{"compound": "Ag3AsO4", "space_group": "P-1", "system": "Se substituting for O (Se_O) (2-fold site), 1 in 16", "method": "PBEsol+D3(BJ)", "calculated gap between filled and empty levels [eV]": 0.145}
{"compound": "La2Ir3CuAl4 intermetallic", "space_group": "C222", "method": "DFT (PBEsol)", "density of states within about 0.4 eV of the Fermi level [states/eV per atom]": 0.696}
{"compound": "CsCl-type AlRu", "system": "As substituting for Ru (As_Ru), 1 in 16", "method": "r2SCAN meta-GGA", "lattice constant a [Å]": 2.992, "mean distance from the doped site to its 8 nearest neighbours [Å]": 2.728, "change in volume per atom [%]": 0.976}
{"compound": "Sc4Pt2AgCu intermetallic", "space_group": "R-3m", "method": "r2SCAN meta-GGA", "density of states within about 0.4 eV of the Fermi level [states/eV per atom]": 0.631}